DFT results

Within r²SCAN+U+rVV10, NiCo$_2$SnO$_6$ (R3) is found to have a magnetic moment of 0.10 Bohr magnetons per atom.
ReRhP$_2$ (C2/m) was studied in r²SCAN+rVV10, where its volumetric mass density equals 9.71 g/cc, its atomisation energy per atom equals 5.70 eV atom⁻¹ and its density of states at the Fermi energy equals 0.319 per eV per atom.
Within DFT (r2SCAN), AuBO$_3$ (C2) (spin polarization neglected) is found to have a mean atomic volume of 12.7 Å3/atom.
Within DFT (r2SCAN), CuAl$_3$O$_5$ (Pmn2$_1$) is found to have a volumetric mass density of 4.21 g/cc, an energy above the convex hull of competing phases of 65 meV per atom and an atomisation energy per atom of 6.00 eV atom⁻¹.
Within r²SCAN+rVV10, YCu$_5$O$_4$ (P2/c) is found to have a volumetric mass density of 5.99 g/cc, an energy above the convex hull of competing phases of 70 meV per atom and an atomisation energy per atom of 4.95 eV atom⁻¹.
NiZrSe$_5$ (C2/m) was studied in r²SCAN+rVV10, where its volumetric mass density equals 5.78 g/cc, its energy above the convex hull of competing phases equals 27 meV per atom, its atomisation energy per atom equals 4.32 eV atom⁻¹ and its density of states at the Fermi energy equals 0.17 per eV per atom.
Within a fit to the RPA's screening (on r²SCAN's bands), chalcopyrite LiGaTe2 (I-42d) is found to have a screening parameter of 1.11 Å⁻¹.
Within r²SCAN+rVV10, FeAlSb (P4/mbm) is found to have a computed VBM–CBM gap of 0.00 eV.
Pb$_2$TiVO$_6$ (I4mm) was studied in r²SCAN+rVV10, where its magnetic moment equals 0.00 Bohr magnetons per atom.
Sn$_2$Sb$_2$Te$_5$ (P-3m1) was studied in r²SCAN+rVV10, where its mean atomic volume equals 32.8 Å3/atom.
Within DFT (r2SCAN), K$_2$RuTaO$_6$ (Fm-3m) is found to have a mean atomic volume of 12.2 Å3/atom.
Within DFT (r2SCAN), the (201) surface of Co2CuGa4 (P4/mmm) is found to have a work function of 4.69 eV.